Calculated properties

Task: estimate the DFT-HSE06 result for interstitial N in monoclinic ZrO2 (P21/c) (charge -2, spin 1/2, about C1 symmetry, nucleus: Zr with 7 O at 2.08 to 2.40 Å and 1 N at 2.12 Å, 2.12 Å from the atom with the most spin) (remark: this charge is never the stable one; the isotropic part is numerically unsure by about 3 MHz; the isotropic part lacks core polarization).
Answer: isotropic ⁹¹Zr HFCC 13.1 MHz